GGA-PBEsol run on zinc-blende InAs (space group F-43m), C on As's site, charge -1 (remark: the host's gap nearly or wholly closes in this functional) finished: harmonic carbon–indium stretch constant for the 4 closest indium atoms = 6.3 eV/Å²